Simulation summary

According to r²SCAN, HfAgGa2 [P4/mmm] has a density of 10.30 g/cm³, a mean distance to the nearest neighbour of 2.870 Å, a lattice constant a of 4.177 Å, a lattice constant c of 3.936 Å and a mean distance from the Hf site to its 12 nearest neighbours of 2.898 Å.

According to TM, marcasite-type nickel diantimonide has a formation energy of -0.26 eV per atom. Experiment gives it a formation enthalpy of -74.1 kJ/mol, or -0.256 eV/atom (ε).

At the PET-OMat-S (machine-learned potential) level, AgTi4C2Sb [P-6m2] shows a shear modulus (Hill average) of 57.15 GPa, a Young's modulus (Hill average) of 148.6 GPa, an elastic constant C11 of 222.1 GPa, an elastic constant C12 of 86.22 GPa, an elastic constant C13 of 75.99 GPa and an elastic constant C33 of 195.8 GPa.

According to HSE, ZnKSO4F [C2/c] has a calculated smallest direct gap of 6.115 eV.

According to GGA-PBEsol, Zn4Hg3CdS8 [P3m1] has a volume of 22.1 Å³ per atom.

At the r²SCAN level, NaIF2 [P63/mmc] shows a mean electron effective mass of 0.71 electron masses.

At the HSE level, Ge4Sn2S4TeSe [Cm] shows a formation energy of -0.19 eV per atom.

According to HLE16, SnSr4Si2GeO12 [P1] has a hole mass (harmonic mean over directions) of 4.116 m_e.

According to GGA-PBEsol, Sn5S2Se2Te [R3m] (remark: without LO-TO splitting) has a highest zone-center phonon frequency of 216 cm⁻¹.

According to LDA, fluorite-type tin dioxide has a formation energy of -1.92 eV per atom. In experiments on SnO2 (rutile, P42/mnm), the formation enthalpy is -138.8 kcal/mol.

According to GGA-PBEsol, BaMg6Al2 [P4/mmm] has a density of states within about 0.2 eV of the Fermi level of 0.417 states/eV per atom, a shear modulus (Hill average) of 25.98 GPa, a Young's modulus (Hill average) of 63.60 GPa, an elastic constant C11 of 75.68 GPa, an elastic constant C12 of 12.57 GPa and an elastic constant C13 of 29.16 GPa.

According to GGA-PBEsol, SnMoS4 [I-4] (remark: doubtful: the gap is so narrow that the bands may be inverted) has a mean electron effective mass of 0.46 electron masses.